{"formula": "H2O adsorbed on dried amorphous SiO2, with strained, exposed Si and 1.4 free OH per nm²", "case": "coverage 0.69 per nm², intact", "xc": "ωB97M-V//r²SCAN+rVV10", "remark": "the same calculation in r2SCAN+rVV10 missed its lab check; one small patch, and a learned potential made the glass; the surface is metastable, as it has a lower form; at best metastable, as a reacted form is lower in r2SCAN+rVV10", "E_ads (negative for stable adsorption) [eV]": -1.04}